According to r²SCAN+rVV10, the reaction O-H* + HfCl4 → O-HfCl3* + HCl (first ligand exchange) on AlN(10-10) fully covered by OH on the top Al sites and H on the top N sites, one per site (0.93 nm² supercell) (remark: not checked against measurements) has an E_ads of the unreacted molecule (negative = bound) of -2.44 eV.
According to r²SCAN+rVV10, the reaction SiH3Cl(g) → SiH2Cl* + H* (dissociative adsorption) at neighbouring atoms of two dimers in one row (bare Ge and bare Ge) on clean germanium (001) surface with a 2×1 reconstruction (2.56 nm² supercell) (remark: not checked against measurements) has an E_ads of the unreacted molecule (negative = bound) of -0.40 eV and an energy of the product relative to the separated reactants of -1.38 eV.
At the HSE06-D3(BJ)//r²SCAN+rVV10 level, the ligand transfer F* + Hhfac → hfac* + HF, which hands hfac to the added Hf atom (originally bonded to 6 F) on HfF4(100) with an extra HfF4 formula unit (1.52 nm² supercell) (remark: not checked against measurements) shows an adsorption energy E_ads prior to reaction, with negative values for exothermic adsorption of -1.11 eV, a ΔE from separated reactants to adsorbed products, prior to desorption of -0.50 eV and a net reaction energy including product desorption, relative to the separated reactants, for the lowest-energy surface form found of -0.65 eV.
According to HSE06-D3(BJ)//r²SCAN+rVV10 with a CCSD(T) cluster correction, the etch step (*Si)3SiBr + Br2(g) → (*Si)2SiBr2 + *SiBr (Br2 breaking the Si-Si back bond) on Si(111):Br with one Br per top Si (1.15 nm² supercell) (remark: not checked against measurements) has an adsorption energy E_ads prior to reaction, with negative values for exothermic adsorption of -0.23 eV.
According to rev-vdW-DF2//r²SCAN+rVV10, the etch step (*O)2SiF2 + ClF3(g) → (*O)SiF3 + *OClF2 (ClF3 breaking the Si-O back bond) on α-quartz SiO2(0001) with 9.7 F per nm² (1.44 nm² supercell) (remark: not checked against measurements) has an adsorption energy E_ads prior to reaction, with negative values for exothermic adsorption of -0.23 eV.
According to rev-vdW-DF2//r²SCAN+rVV10, the reaction SiCl2(g) → SiCl2* (addition to dangling bonds; the Si atom bridges the two sites) at an atom of a step's edge and the lower terrace's nearest (bare Si and bare C) on otherwise H-covered 4H-SiC(000-1) with bilayer steps (2.62 nm² cell) (remark: not checked against measurements; one of the step's bonds has already formed) has an E_ads of the unreacted molecule (negative = bound) of -1.46 eV.
At the RPBE//r²SCAN+rVV10 level, the reaction Ge2H6(g) → GeH3* + GeH3* (dissociative adsorption) at neighbouring atoms of two dimers in one row (bare Ge and bare Ge) on otherwise H-covered Si(001)-2×1 (2.36 nm² cell) (remark: not checked against measurements) shows an E_ads of the unreacted molecule (negative = bound) of 0.13 eV and an energy of the product relative to the separated reactants of -1.64 eV.
At the RPBE//r²SCAN+rVV10 level, the etch step HBr(g) → Br (on 2 La) + H (on 1 O) (HBr splitting its H-Br bond, starting over La and O) on bare hexagonal La2O3(0001) (1.20 nm² cell) (remark: not checked against measurements) shows an adsorption energy E_ads prior to reaction, with negative values for exothermic adsorption of 0.05 eV and an E(product) − E(separated reactants) of -1.36 eV.
At the HSE06-D3(BJ)//r²SCAN+rVV10 level, the reaction SiH2Cl2(g) → SiHCl2* + H* (dissociative adsorption) at the two atoms of one dimer (bare Ge and bare Ge) on clean Ge0.875Sn0.125(001)-(2×1) strained to Ge (−1.9%) (2.56 nm² supercell) (remark: not checked against measurements; one random arrangement of the alloy) shows an E_ads of the unreacted molecule (negative = bound) of -0.58 eV and an energy of the product relative to the separated reactants of -1.76 eV.
According to HSE06-D3(BJ)//r²SCAN+rVV10, the ligand transfer O* + CCl4 → O-CCl3* + Cl*, which hands Cl to a top Al atom (originally bonded to 3 O) on clean a-Al2O3 (1.11 nm² supercell) (remark: not checked against measurements; one patch of a glass that a learned potential made) has an adsorption energy E_ads prior to reaction, with negative values for exothermic adsorption of -0.72 eV and an E(product) − E(separated reactants) of -2.55 eV.
At the r²SCAN+rVV10 level, the reaction N-H* + SiMe3(NHSiMe3) → N-SiMe2(NHSiMe3)* + CH4 (first ligand exchange) on β-Si3N4(0001) with NH2 at 6.0 × 10¹⁴ cm⁻² and NH at 6.0 × 10¹⁴ cm⁻² (cell area 1.50 nm²) (remark: not checked against measurements) shows a binding energy of the reactant to the surface (negative if bound) of -0.63 eV, a ΔE_rxn (separated reactants → separated products) of -1.29 eV, a reaction energy ΔEr before product desorption, referenced to the separated reactants of -1.49 eV and a gaseous product desorption energy of 0.19 eV.
At the r²SCAN+rVV10 level, the ligand transfer O* + Hhfac → O-H* + hfac*, which hands hfac to a top Zn atom (originally bonded to 3 O) on adsorbate-free wurtzite ZnO(10-10) (1.34 nm² supercell) (remark: not checked against measurements) shows an adsorption energy E_ads prior to reaction, with negative values for exothermic adsorption of -1.41 eV, an E(product) − E(separated reactants) of -2.47 eV and a reaction energy (from the separated reactants to the product, in the surface's lowest form found) of -2.63 eV.
At the rev-vdW-DF2//r²SCAN+rVV10 level, the ligand transfer O* + MoF6 → O-MoF5* + F*, which hands F to a top Mo atom (originally bonded to 6 O) on clean α-MoO3(010) (1.29 nm² supercell) (remark: not checked against measurements; the slab may be too thin) shows an adsorption energy E_ads prior to reaction, with negative values for exothermic adsorption of -0.23 eV and an E(product) − E(separated reactants) of 0.48 eV.
According to RPBE//r²SCAN+rVV10, the ligand transfer F* + Al(CH3)3 → CH3* + AlF(CH3)2, which hands CH3 to a top Hf atom (originally bonded to 5 F and 3 O) on F-covered monoclinic HfO2(-111), 18.3 F atoms/nm² (1.31 nm² supercell) (remark: not checked against measurements; the starting site has a lower form; the surface is metastable, as it has a lower form) has an adsorption energy E_ads prior to reaction, with negative values for exothermic adsorption of 0.10 eV, a ΔE_rxn (separated reactants → separated products) of 0.39 eV, a ΔE from separated reactants to adsorbed products, prior to desorption of -0.78 eV and an E_des of the gaseous product of 1.17 eV.
At the ωB97M-V//r²SCAN+rVV10 level, the ligand transfer F* + BCl3 → Cl* + BFCl2, which hands Cl to a top Al atom (originally bonded to 6 F; already with 1 Cl in place of as many F) on alpha-AlF3 (01-12), 6-fold coordinated site (1.92 nm² supercell) (remark: not checked against measurements) shows an adsorption energy E_ads prior to reaction, with negative values for exothermic adsorption of -1.05 eV.
At the RPBE//r²SCAN+rVV10 level, the reaction MoF6 → MoF5* + F* (dissociative adsorption) on pristine Al(111) surface (1.10 nm² supercell) (remark: not checked against measurements) shows an E_ads of the unreacted molecule (negative = bound) of -2.22 eV, an energy of the product relative to the separated reactants of -2.00 eV and a ΔE_rxn from the separated reactants to the product, at the most favourable site found of -2.48 eV.
At the r²SCAN+rVV10 level, the ligand transfer F* + NbCl5 → Cl* + NbFCl4, which hands Cl to a top Ga atom (originally bonded to 3 F and 2 O) on fluorinated β-Ga2O3(010) with 11.6 F/nm² (1.37 nm² supercell) (remark: not checked against measurements; the surface is metastable, as it has a lower form) shows an adsorption energy E_ads prior to reaction, with negative values for exothermic adsorption of -2.01 eV and a ΔE from separated reactants to adsorbed products, prior to desorption of -1.59 eV.
At the ωB97M-V//r²SCAN+rVV10 level, the reaction InCH3(g) + H* → InH(CH3)* (insertion in a surface bond) at a surface Ga atom on H-covered GaN(0001) surface (fractional H surface coverage 0.75, slab supercell with 1.05 nm² surface area per side) (remark: not checked against measurements) shows an E_ads of the unreacted molecule (negative = bound) of -2.21 eV.
At the rev-vdW-DF2//r²SCAN+rVV10 level, the ligand transfer F* + AlCl(CH3)2 → Cl* + AlF(CH3)2, which hands Cl to a top Zr atom (originally bonded to 6 F) on β-ZrF4(100) surface (1.54 nm² supercell) (remark: not checked against measurements) shows an adsorption energy E_ads prior to reaction, with negative values for exothermic adsorption of -1.40 eV, a ΔE_rxn (separated reactants → separated products) of 0.04 eV, a ΔE from separated reactants to adsorbed products, prior to desorption of -1.36 eV and an E_des of the gaseous product of 1.39 eV.
At the r²SCAN+rVV10 level, the reaction N-H* + SiMe3(NMe2) → N-SiMe3* + HNMe2 (first ligand exchange) on TiN(111), with a full layer of NH in the places of the next N (0.93 nm² supercell) (remark: not checked against measurements) shows an E_ads of the unreacted molecule (negative = bound) of -0.66 eV, a ΔE_rxn from the separated reactants to the separated products of 0.70 eV, an E_rxn at the most stable site found (separated products vs. separated reactants) of -0.36 eV, an energy of the adsorbed products relative to the separated reactants, before desorption of 0.23 eV and a product desorption energy of 0.46 eV.
According to rev-vdW-DF2//r²SCAN+rVV10, the reaction GeH4(g) + H* → GeH3* + H2(g) (exchange with a surface group; the molecule's Ge atom gives one of its own H atoms to the leaving group, and takes the surface's) at a surface Si atom on H-covered Si(001)-2×1, with one P atom just under the site (2.36 nm² cell) (remark: not checked against measurements) has an E_ads of the unreacted molecule (negative = bound) of -0.20 eV and an E_rxn at the most stable site found (separated products vs. separated reactants) of -0.33 eV.
At the HSE06-D3(BJ)//r²SCAN+rVV10 level, the reaction O-AlMeCl* + H2O → O-AlCl(OH)* + CH4 (co-reactant's ligand exchange; following O-H* + AlMe2Cl → O-AlMeCl* + CH4; the grafted Al is bonded to one O and one OH of the surface) on amorphous InGaZnO4 surface with an OH density of 6.9 nm⁻² (1.16 nm² supercell) (remark: not checked against measurements; one patch of a glass that a learned potential made) shows an E_ads of the unreacted molecule (negative = bound) of -0.81 eV.
At the rev-vdW-DF2//r²SCAN+rVV10 level, the ligand transfer Cl* + HCOOH → HCOO* + HCl, which hands HCOO to a top Zn atom (originally bonded to 4 Cl) on δ-ZnCl2(100) (1.82 nm² cell) (remark: not checked against measurements) shows an adsorption energy E_ads prior to reaction, with negative values for exothermic adsorption of -0.37 eV, a ΔE_rxn (separated reactants → separated products) of 0.26 eV, a ΔE from separated reactants to adsorbed products, prior to desorption of 0.02 eV and an E_des of the gaseous product of 0.25 eV.